First-principles data

At the r2SCAN + T-matrix and Boltzmann transport level, Er on Si's site in 4H-SiC in P63mc (4H polytype, quasi-cubic (k) Si site, charge +1, 2 unpaired electrons, no free-carrier scattering, 1e20 defects/cm³) (remark: this method missed its lab check on dopants that give free carriers; the defect's scattering is probably a little low; leaves out scattering by the defect's spin or reorientation; rough, as its electronic state depends on the k-points; sensitive to a small gap between the defect's levels) shows a mode-averaged phonon-defect scattering rate at ν = 2 THz of 13 ns⁻¹, a mode-averaged phonon-defect scattering rate at ν = 3 THz of 850 ns⁻¹, a mode-averaged phonon-defect scattering rate at ν = 4 THz of 82 ns⁻¹, a mode-averaged phonon-defect scattering rate at ν = 6 THz of 54 ns⁻¹, a mode-averaged phonon-defect scattering rate at ν = 8 THz of 92 ns⁻¹ and a mode-averaged phonon-defect scattering rate at ν = 12 THz of 130 ns⁻¹.

At the r2SCAN + T-matrix and Boltzmann transport level, Ce on Ga's site in wurtzite GaN in P63mc (charge +1, no free-carrier scattering, 1e20 defects/cm³) (remark: this method missed its lab check on dopants that give free carriers; the defect's scattering is probably a little low) shows a mode-averaged phonon-defect scattering rate at ν = 1 THz of 0.58 ns⁻¹, a mode-averaged phonon-defect scattering rate at ν = 1.5 THz of 5.3 ns⁻¹, a mode-averaged phonon-defect scattering rate at ν = 2 THz of 70 ns⁻¹, a mode-averaged phonon-defect scattering rate at ν = 3 THz of 110 ns⁻¹, a mode-averaged phonon-defect scattering rate at ν = 4 THz of 54 ns⁻¹ and a mode-averaged phonon-defect scattering rate at ν = 6 THz of 46 ns⁻¹.